Simulation summary

r²SCAN+rVV10 gives tetragonal AlGaCaSe₄ (P4/nbm) a magnetic moment per atom of 0.0 Bohr magnetons per atom.
PBEsol gives tetragonal Al₂Mn₉Ti₉ (P4₂/m) a magnetic moment per atom of 0.3 Bohr magnetons per atom.